{"formula": "zinc-blende cobalt mononitride(110)", "case": "outermost layer CoN, subsurface CoN", "xc": "DFT-r2SCAN", "specific surface energy [J/m²]": 1.5}